Computed values

Calculations on an isolated Au atom adsorbed on 1L-WS<sub>2</sub> at +3% biaxial strain with r²SCAN+rVV10 yield a distance to the nearest S atom (at the easiest hop's saddle) of 2.64 Å, a height above the clean surface's outermost atom (at the easiest hop's saddle) of 2.03 Å, a Bader charge (at the easiest hop's saddle) of 0.00 e and a magnitude of its Hirshfeld spin moment (at the easiest hop's saddle) of 0.59 μB. Calculations on one nitrogen atom adsorbed on a 1T-phase ZrS<sub>2</sub> monolayer with r²SCAN+rVV10 (remark: the adatom is metastable, as it's lower once it enters or rearranges the surface) yield a distance to the nearest S atom (at its lowest site) of 1.64 Å, a height above the clean surface's outermost atom (at its lowest site) of 0.86 Å, a Bader charge (at its lowest site) of -1.00 e and a magnitude of its Hirshfeld spin moment (at its lowest site) of 0.56 μB. With r²SCAN+rVV10, we obtain for a single W atom adsorbed on the Pt(111) surface at 1/4 ML S coverage (remark: the program warned about an electronic state; the added element's arrangement is assumed) a distance to the nearest S atom (at its lowest site) of 2.21 Å, a height above the clean surface's outermost atom (at its lowest site) of 0.21 Å, a Bader charge (at its lowest site) of 1.58 e and a magnitude of its Hirshfeld spin moment (at its lowest site) of 0.00 μB.